Computed values

Cd3(SH)S2Cl (space group C2/c) | r2SCAN+rVV10 | D_calc: 4.14 g/cm^3 | formation energy with respect to competing phases: 41 meV atom⁻¹ | cohesive energy Ec: 2.86 eV per atom
GaZn3AgS5 (space group P1) | DFT (r2SCAN) | D_calc: 4.36 g/cm^3 | formation energy with respect to competing phases: 13 meV atom⁻¹ | cohesive energy Ec: 3.32 eV per atom
face-centered cubic Cd | DFT (r2SCAN) | D_calc: 8.60 g/cm^3 | cohesive energy Ec: 1.05 eV per atom | density of states at the Fermi level: 0.342 per eV per atom; vs expt.: Cd (P63/mmc): cohesive energy = 111 kJ/mol (heat of atomization at 298 K); Cd (γ): density = 8650 kg/m³
Al2RuMg (space group Fm-3m) | DFT (r2SCAN) | D_calc: 5.05 g/cm^3 | cohesive energy Ec: 4.11 eV per atom | density of states at the Fermi level: 0.568 per eV per atom
PbPtLu (space group F-43m) | DFT (r2SCAN) | D_calc: 13.21 g/cm^3 | formation energy with respect to competing phases: -6 meV atom⁻¹ | cohesive energy Ec: 5.21 eV per atom | density of states at the Fermi level: 0.79 per eV per atom
KTi12Ga3C6O6 (space group P-62m) | DFT (r2SCAN) | D_calc: 4.42 g/cm^3 | formation energy with respect to competing phases: 68 meV atom⁻¹ | cohesive energy Ec: 6.24 eV per atom | density of states at the Fermi level: 0.43 per eV per atom
Sr3Hf4Zn10 (space group P-6m2) | r2SCAN+rVV10 | D_calc: 7.10 g/cm^3 | formation energy with respect to competing phases: 9 meV atom⁻¹ | cohesive energy Ec: 3.16 eV per atom | density of states at the Fermi level: 0.49 per eV per atom
Cs2MgIr8Al5Ge2 (space group I4/mmm) | r2SCAN+rVV10 | D_calc: 10.86 g/cm^3 | cohesive energy Ec: 5.74 eV per atom | density of states at the Fermi level: 0.359 per eV per atom